{"compound": "LiLa₂WO₆", "space_group": "P2₁/c", "method": "r²SCAN+U", "m_h* along b [mₑ]": 9.1, "effective mass of holes at 16° to the bc-plane normal [mₑ]": 13}
{"compound": "ScAl5", "space_group": "Cmmm", "method": "r2SCAN", "compression modulus [GPa]": 91}